Computed values

With DFT-PBEsol, we obtain for a neutral La antisite on the Pt site (La_Pt) in SrLaPt₂P₂ [P6₃/mmc] (relative to the pure elements, supercell of 48 atoms) a ΔE_f of 2.37 eV.
Calculations on a neutral native Sb interstitial (Sbᵢ) in Ti₅In₂Sb [I4/mmm] (relative to the pure elements, supercell of 32 atoms) with GAM (remark: doubtful: it includes the strain energy of another functional's geometry) yield a ΔE_f of 4.96 eV.
Calculations on a neutral Ga vacancy (4-fold site) in Ca2Pd4Ga3Sb [P-4m2] (30-atom cell, from the pure elements) with PET-MAD-S 1.6 (machine-learned potential) yield a ΔE_f of 0.93 eV.
Calculations on a neutral Ni vacancy (V_Ni) in SrNi₂Si [Pmmn] (relative to the pure elements, supercell of 32 atoms) with WC (remark: doubtful: it includes the strain energy of another functional's geometry) yield a ΔE_f of 1.27 eV.